Calculated properties

Crystal  Space group  System  Functional  Remark  Result
SrInF6  Fm-3m  -  LDA  -  density of states within about 0.2 eV of the Fermi level 2.066 states/eV per atom; shear modulus (Hill average) 12.02 GPa; Young's modulus (Hill average) 33.40 GPa; elastic constant C11 125.1 GPa; elastic constant C12 13.25 GPa; elastic constant C44 0.74 GPa
Zn5AuCu2  I4/mmm  on the lattice of Pd5AuCu2  HSE  -  density of states within about 0.2 eV of the Fermi level 0.238 states/eV per atom
NbPd2Al  P4/mmm  -  GGA-PBEsol  -  density of states within about 0.2 eV of the Fermi level 0.595 states/eV per atom; mean Fermi velocity 4.713 10⁵ m/s; shear modulus (Hill average) 80.75 GPa; Young's modulus (Hill average) 212.8 GPa; elastic constant C11 296.9 GPa; elastic constant C12 117.6 GPa
Ga4BiSb3  I4mm  -  vdW-DF-cx  -  density of states within about 0.2 eV of the Fermi level 0.350 states/eV per atom
WReS3Te  P3m1  -  BEEF-vdW  -  density of states within about 0.2 eV of the Fermi level 0.385 states/eV per atom
Ba2MgInZn2Ga4  C222  (001) biaxial strain, ε = -0.5%  PBEsol+D3(BJ)  doubtful  density of states within about 0.2 eV of the Fermi level 0.424 states/eV per atom
Ir2AuZn4  Cmmm  -  r²SCAN  -  density of states within about 0.2 eV of the Fermi level 0.250 states/eV per atom
TiVGe2Si2  F222  in the unit cell of TiNbGe2Si2  HSE  -  density of states within about 0.2 eV of the Fermi level 0.268 states/eV per atom
Mg2Sc2Ni  I4/mmm  +2% biaxial strain parallel to (001), zero out-of-plane strain  OFR2  -  density of states within about 0.2 eV of the Fermi level 0.532 states/eV per atom; energy relative to the unstrained cell 6.898 meV/atom; mean in-plane stress, positive in tension 2.864 GPa
ordered Ta0.5Nb0.5RhPtZn  C222  -  PBEsol+SOC  -  density of states within about 0.2 eV of the Fermi level 0.380 states/eV per atom
TaVSi4  Cm  on the lattice of TaNbSi4  r²SCAN  -  density of states within about 0.2 eV of the Fermi level 0.594 states/eV per atom; Drude plasma energy (mean over directions) 3.869 eV; resistivity times mean free path, ρλ (mean over directions) 14.47 10⁻¹⁶ Ω m²
SrPt3P  I4mm  -  GGA-PBEsol  -  density of states within about 0.2 eV of the Fermi level 0.650 states/eV per atom; shear modulus (Hill average) 53.97 GPa; Young's modulus (Hill average) 144.9 GPa; elastic constant C11 202.3 GPa; elastic constant C12 106.8 GPa; elastic constant C13 133.3 GPa